## bare Si(100) in the p(2×2) buckled-dimer reconstruction, C atom (bonded to 3 H and In; one of 3 alike) of intact adsorbed InMe3, θ = 0.85 nm⁻²
r2SCAN+rVV10 results
remark: at best metastable, as a reacted form is lower
C–H bond length: 1.09 Å
C–In bond length: 2.21 Å
height along the surface normal, measured from the adsorbate-free slab's topmost heavy atom: 1.9 Å

## amorphous SiO2 with 4.1 OH per nm², C atom (in C8H11O2Si; bonded to H and 2 C; one of 5 alike) of the adsorbed product of the step O-H* + SiPh(OMe)3 → O-SiPh(OMe)2* + MeOH, coverage 0.69 per nm²
r2SCAN+rVV10 results
remark: one small patch, and a learned potential made the glass; the surface is metastable, as it has a lower form; the product may have lower forms
C–H bond length: 1.08 Å
interatomic distance between bonded C atoms: 1.39 Å
height along the surface normal, measured from the adsorbate-free slab's topmost heavy atom: -1.1 Å

## Ru(0001) slab with H adatoms in threefold fcc sites at full monolayer coverage, C atom (in C4H9O; bonded to 3 H and C) of reacted butanal (turned into C4H9O (with H from the slab, on Ru)), θ = 0.99 nm⁻²
r2SCAN+rVV10 results
remark: other products may be lower
C–H bond length: 1.09 Å
interatomic distance between bonded C atoms: 1.52 Å
height along the surface normal, measured from the adsorbate-free slab's topmost heavy atom: 4.2 Å